WS2, 2D slab, ε_biax = -1% in plane by HSE06 => ionization potential 6.16 eV
SnPtS2Se2, sheet, +1.6% biaxial strain in its plane by PW91 => ionization potential 5.66 eV
Ge2PBr, 2D slab, ε_biax = -1% in plane by r²SCAN => ionization potential 5.42 eV
BiSbSe3, 2D slab, ε_biax = +4.8% in plane by PBEsol => ionization potential 5.89 eV
ZrSSe, 2D slab by PBEsol (remark: doubtful) => ionization potential 6.46 eV
GaS, sheet, -0.8% uniaxial strain in its plane, at right angles to a shortest lattice vector by revPBE+D3(BJ) => ionization potential 6.27 eV
SnSe2, sheet, on the lattice of SnS2 by LDA => ionization potential 5.60 eV
MgZnAsCl, sheet, -0.5% biaxial strain in its plane by HSE06 (remark: doubtful) => ionization potential 5.08 eV
LiGaSSe, 2D slab, same cell size and shape as InGaSSe by r²SCAN+D3(BJ) (remark: doubtful) => ionization potential 3.61 eV
MgO, 2D slab by PBEsol => ionization potential 5.02 eV
P2Se3, sheet by PBE => ionization potential 5.37 eV
WSeTe, 2D slab, ε_biax = +1.2% in plane by LDA (remark: doubtful) => ionization potential 5.59 eV
GaSbSeTe2, 2D slab by HSE06@PBE (remark: doubtful) => ionization potential 5.43 eV
InSe, sheet by HSE06@PBE => ionization potential 6.38 eV
PtPdSe2S2, 2D slab, uniaxial ε = +0.5% along the shortest lattice translation by r²SCAN (remark: doubtful) => ionization potential 5.92 eV
SnMgO2, 2D slab by PBE (remark: doubtful) => ionization potential 3.71 eV
HfSSe, 2D slab, ε_biax = +0.8% in plane by LDA => ionization potential 5.90 eV
WTe2, 2D slab by SCAN => ionization potential 4.82 eV
InS, 2D slab by SCAN => ionization potential 5.99 eV
Sb2SeTe2, 2D slab, ε_biax = -1.5% in plane by PBEsol (remark: doubtful) => ionization potential 4.77 eV
Sn3Se4S2, 2D slab, +1% in-plane uniaxial strain perpendicular to the shortest lattice vector by PBE => ionization potential 6.27 eV
WMoS3Se, 2D slab, +1.6% in-plane uniaxial strain perpendicular to the shortest lattice vector by r²SCAN (remark: doubtful) => ionization potential 6.01 eV
ZrS2, sheet, +1% biaxial strain in its plane by LDA => ionization potential 6.57 eV
ZrTe2I2, 2D slab by PBEsol => ionization potential 5.33 eV